DFT results

[PBEsol+D3] CaMg2S3 (space group P-3m1) (remark: doubtful: it includes the strain energy of another functional's geometry): enthalpy of formation = -1.88 eV atom⁻¹
[r²SCAN] fcc Au, hafnium substitutional (Hf_Au), 1 in 27: N(E) within ~0.4 eV of E_F = 0.345 states/eV per atom
[GGA-PBEsol] NpB12 (space group Fm-3m), (001) surface, 3.7 Å film (remark: doubtful): max. atomic spin moment m_s = 3.046 Bohr magnetons
[PET-MAD-S 1.6 (machine-learned potential)] In4Zr3HfN8 (space group I4mm, No. 107): speed of sound (shear waves, polycrystal) = 3.766 km s⁻¹, Debye temperature Θ_D from the average sound velocity = 537.2 K
[HSE] Fe2Cs2TeI7 (space group P1, No. 1), close pair (remark: not the ground state; doubtful: it includes the strain energy of another functional's geometry): E(pair) − E(isolated defects) = -1.366 eV
[r²SCAN] β′-Mg9Si5, silicon-site ruthenium (Ru_Si) (site 1 of 3), 1 in 10: N(E) within ~0.4 eV of E_F = 0.297 states/eV per atom
[r²SCAN] Cu3Ag4 (space group R-3m, No. 166), neutral nitrogen at an interstitial site (N_i), 28-atom cell: N(E) within ~0.4 eV of E_F = 0.290 states/eV per atom
[WC] Ga4NiPt3La2 (space group P-4m2, No. 115), neutral interstitial gallium (Ga_i), 30-atom cell: N(E) within ~0.4 eV of E_F = 0.601 states/eV per atom